Simulation summary

Task: estimate the r²SCAN result for V2Si (space group Pnma).
Answer: V 3d orbital occupancy per atom 4.0, V 3d-band center vs. EF (occupied states) -2.00 eV, Si 3p orbital occupancy per atom 3.1 and Si 3p-band center vs. EF (occupied states) -3.95 eV

Task: estimate the r²SCAN+U result for K2MgMnF6 (space group P4/mmm).
Answer: separation of the two highest valence bands in the VBM spin channel 0.08 eV